Calculated properties

planar-constrained hexagonal h-GaN with 25% of the cations replaced by Be and 25% by Hf, unstressed, disorder represented by a single Ga₂₄Be₁₂Hf₁₂N₄₈ quasirandom cell / r2SCAN (remark: not checked against measurements) / energy referenced to the wurtzite polymorph: 223.9 meV per formula unit
rs-Al₀.₇₅Sc₀.₂₅N with 8.33 cation% Ca and 8.33 cation% Zr, unstressed, disorder represented by a single Al₂₈Sc₁₂Zr₄Ca₄N₄₈ quasirandom cell / r2SCAN (remark: the same calculation in r2SCAN+rVV10 missed its lab check) / energy referenced to the wurtzite polymorph: 150.0 meV per formula unit
layered hexagonal (held flat) ZnO with Li on 8.33% of the cation sites and compensating vacancies on 4.17% of the O sites, stress-free, one quasi-random Zn44Li4O46 cell / LDA (remark: not checked against measurements) / energy referenced to the wurtzite polymorph: 90.9 meV per formula unit
zinc blende AlN co-doped with 8.33% Li and 8.33% Ta on the cation sites, unstressed, disorder represented by a single Al₄₀Li₄Ta₄N₄₈ quasirandom cell / HSE06 on r2SCAN+rVV10 geometries (remark: not checked against measurements) / energy referenced to the wurtzite polymorph: 17.4 meV per formula unit